Simulation summary

| formula | space group | theory | result |
|---|---|---|---|
| K2Mg2O3 | P21/c | r2SCAN | potassium 3p occupation number per atom 6.0; VBM-referenced center of mass of the occupied K 3p partial DOS -12.30 eV; oxygen 2p occupation number per atom 5.5; VBM-referenced center of mass of the occupied O 2p partial DOS -1.07 eV |
| Ba2MgRh4Sb3 | No. 115 | r2SCAN | logarithmic derivative of the magnetic moment with respect to volume 3.77; B 89.5 GPa |